DFT results

Compound & Symmetry & Theory & Remark & Mean atomic volume [Å3/atom] \\
\hline
neptunium(III) iodide & P6₃/m & DFT (PBEsol) & not the ground state & 36 \\